DFT results

[r²SCAN] Rb2Zn2Si8O19 (#5): electron mass (at 3° from a) = 0.50 m_e, electron mass (along b) = 0.51 m_e, electron mass (at 3° from the normal to the ab plane) = 0.60 m_e
[r²SCAN] Ba3In2MoO9 (#71): electron mass (along a) = 1.4 m_e, electron mass (along c) = 5.1 m_e, electron mass (along b) = 15 m_e
[r2SCAN+U+rVV10] TlCrSn2Cl8 (#2): electron mass (at 5° from [101]) = 1.4 m_e, electron mass (at 2° from the normal to the ac plane) = 7.9 m_e, electron mass (at 10° from [10−1]) = 12 m_e
[r²SCAN] TbAgSe2 (#109): electron mass (in the ab plane) = 0.29 m_e, electron mass (along c) = 0.16 m_e
[r²SCAN] SrNpTiO6 (#163): electron mass (in the ab plane) = 10 m_e
[r2SCAN+rVV10] NaIBr (#12): electron mass (at 12° from [10−1]) = 0.36 m_e, electron mass (along b) = 3.1 m_e, electron mass (at 22° from the normal to the ab plane) = 6.3 m_e
[r2SCAN+rVV10] AsS2 (#12): electron mass (along b) = 0.28 m_e, electron mass (at 9° from a) = 0.50 m_e, electron mass (at 9° from the normal to the ab plane) = 2.6 m_e
[r2SCAN+U] V(PO4)F (#2): electron mass (at 4° from [110]) = 1.6 m_e, electron mass (at 12° from [1−10]) = 8.2 m_e
[r²SCAN] RbMnO4 (#62): electron mass (along a) = 4.5 m_e, electron mass (along b) = 7.0 m_e, electron mass (along c) = 9.1 m_e
[r²SCAN] Sr2Sb2O5 (#62): electron mass (along c) = 0.24 m_e, electron mass (along b) = 1.1 m_e, electron mass (along a) = 7.3 m_e
[r²SCAN] Rb3H3P2O8 (#12): electron mass (at 14° from [10−1]) = 0.46 m_e, electron mass (along b) = 0.49 m_e, electron mass (at 7° from [101]) = 0.50 m_e
[r2SCAN+rVV10] C21H17NO (#4): electron mass (along b) = 2.0 m_e, electron mass (along a) = 18 m_e
[r2SCAN+rVV10] C6H4BF3O2 (#2): electron mass (at 15° from [1−10]) = 1.8 m_e, electron mass (at 9° from [110]) = 2.2 m_e, electron mass (at 16° from the normal to the ab plane) = 3.5 m_e
[r²SCAN] tetragonal Tm2Ge2O7: electron mass (in the ab plane) = 0.48 m_e, electron mass (along c) = 0.38 m_e
[r²SCAN] Bi3O3(PO4) (#12): electron mass (at 8° from c) = 0.40 m_e, electron mass (at 8° from the normal to the bc plane) = 0.43 m_e, electron mass (along b) = 1.6 m_e
[r²SCAN] KTl2F8 (#12): electron mass (at 3° from c) = 2.1 m_e, electron mass (at 3° from the normal to the bc plane) = 18 m_e, electron mass (along b) = 22 m_e
[r2SCAN+U+rVV10] MnBr2·4H2O (#14): electron mass (at 14° from the normal to the ab plane) = 0.36 m_e, electron mass (across that direction) = 0.39 m_e
[r²SCAN] Na2MgGeS4 (#82): electron mass (in the ab plane) = 1.3 m_e, electron mass (along c) = 0.78 m_e
[r²SCAN] PbYbF7 (#4): electron mass (along b) = 37 m_e
[r2SCAN+rVV10] (NO2)ClO4 (C2/c): electron mass (at 2° from [101]) = 14 m_e
[r2SCAN+rVV10] C4H2CsN3O4 (P21/c): electron mass (at 2° from c) = 1.8 m_e, electron mass (along b) = 2.8 m_e, electron mass (at 2° from the normal to the bc plane) = 9.4 m_e
[r²SCAN] KH2PO2 (C2/c): electron mass (at 10° from [101]) = 0.58 m_e, electron mass (at 9° from [10−1]) = 1.5 m_e, electron mass (along b) = 5.7 m_e
[r2SCAN+rVV10] C11H17NO (#5): electron mass (along b) = 2.6 m_e, electron mass (at 23° from [101]) = 39 m_e
[r2SCAN+rVV10] Li2AcPuSe4 (#10): electron mass (along b) = 3.6 m_e